Calculated properties

zircon (ZrSiO₄), N_{O}–La_{Zr} complex, net charge 0, S = 1 spin state, roughly Cs-symmetric by DD-PBE0 on HSE06 geometries (remark: such values missed their lab check; the ground state is unsure; not corrected for spin contamination) → electron spin dipole-dipole part of the fine-structure parameter D 45785 MHz, magnitude of the spin-spin contribution to the fine-structure parameter E 332 MHz
diamond (C), Y_{C} center, charge state +2, total spin 3/2, approximate point group C3v by hybrid DFT (HSE06) (remark: such values missed their lab check; the ground state is unsure; not corrected for spin contamination) → electron spin dipole-dipole part of the fine-structure parameter D 1930 MHz, magnitude of the spin-spin contribution to the fine-structure parameter E 0.00 MHz